Calculated properties

DFT-LDA gives TaNb2Al9 (001) [Immm] (17.2 Å thick layer) (remark: doubtful: it includes the strain energy of another functional's geometry) a surface energy σ of 2.20 J/m². PET-OMat-S (machine-learned potential) gives Li2HfN2 (10-11) [P-3m1] (7.5 Å thick layer) a surface energy σ of 2.00 J/m². EAM (force field) predicts that Ta2WMo2 (010) [Fmmm] (6.8 Å thick layer) has a surface energy σ of 2.19 J/m². DFT (PBE) gives AuCuSnBi (11-20) [P3m1] (6.7 Å thick layer) a surface energy σ of 0.57 J/m².